## surface reaction W(CH3)2_ads → W(CH2)(CH3)_ads + H_ads on single-crystal W(110)
harmonic transition-state theory on rev-vdW-DF2 results
remark: this method missed its lab check on barriers
log10 of the forward rate constant in s⁻¹ (200 °C): 10.0
log10 of the forward rate constant in s⁻¹ (300 °C): 10.6
log10 of the forward rate constant in s⁻¹ (400 °C): 11.0
log10 of the backward rate constant in s⁻¹ (300 °C, per site at unit coverages): 7.7

## a-HfOF2, reaction Hf* + 4 F* + 3 Al(CH3)3(g) → Hf vacancy + HfF(CH3)3(g) + 3 AlF(CH3)2(g) at a top Hf atom (originally bonded to 6 F), 1.39 nm² cell
RPBE//r2SCAN+rVV10 results
remark: r2SCAN+rVV10 missed its lab check on which materials etch; one site of one small amorphous model
overall reaction energy per atom removed: 1.60 eV

## SiO2(101) (α-cristobalite, single SiOH: 4.9 nm⁻²), C atom (in C2H5F4W; bonded to 3 H and C) of the adsorbed product of the step O-WF5* + BEt3 → O-WEtF4* + BEt2F (earlier: WF6 binds at O-H and loses F as HF), coverage 0.61 per nm²
PBEsol ΔSCF on r2SCAN+rVV10 geometries results
remark: its lab check passed, but had no case like this; the product may have lower forms
core-level C 1s binding energy (from the vacuum level of the adsorbate-free surface, calibrated to one measured line): 290.15 eV

## rubidium–tellurium neutral-atom pair in isolation, lowest electronic state found, head-on collision, by centre-of-mass energy
scalar-relativistic LDA results
remark: not checked against measurements
distance of closest approach (at 1000 eV): 0.693 Å
distance of closest approach (at 3000 eV): 0.4866 Å

## otherwise H-covered 4H-SiC(000-1), reaction H(g) + SiH2Cl* → SiH2* + HCl(g) (abstraction by a radical) at a surface C atom, a neighbouring C bears H, 0.98 nm² cell
r2SCAN+rVV10 results
change in the cell's outward dipole (at the transition state, from the surface before the step): -0.03 e Å
change in the cell's outward dipole (after the step, with any gaseous product gone, from the surface before the step): 0.13 e Å

## freestanding HfO2 membrane with (100) faces and 6 cation layers, derived from the polar oIII polymorph (Pca2_1), polar axis c, bare
one-shot HSE06 on r2SCAN+rVV10 orbitals and geometries results
remark: not checked against measurements; the k-mesh can miss a band edge
ionisation energy (mean of both faces): 8.44 eV
electron affinity (mean of both faces): 2.90 eV
theoretical band gap (counting any surface states): 5.54 eV

## monoclinic zirconia (P21/c, monoclinic), Cl_O defect, in its lowest form at each charge
DD-r2SCAN results
remark: not checked against measurements
relaxation volume (charge -1, Fermi level at the valence band top): 7.1 Å³
relaxation volume (charge -1, Fermi level at the conduction band bottom): 6.8 Å³
slope of the formation energy with tensile biaxial strain in the (001) plane (charge -1, Fermi level at the valence band top): -293 meV/%
slope of the formation energy with tensile strain under uniaxial stress along [100] (charge -1, Fermi level at the valence band top): -63 meV/%

## CH3C(CH)CH2* → CH3C(CH)CH* + H* on the Si-terminated (10-11) surface of hexagonal MoSi2
harmonic transition-state theory on rev-vdW-DF2 results
remark: this method missed its lab check on barriers
log10 of the forward rate constant in s⁻¹ (200 °C): 7.6
log10 of the forward rate constant in s⁻¹ (300 °C): 8.5
log10 of the forward rate constant in s⁻¹ (400 °C): 9.2
log10 of the backward rate constant in s⁻¹ (300 °C, per site at unit coverages): 3.8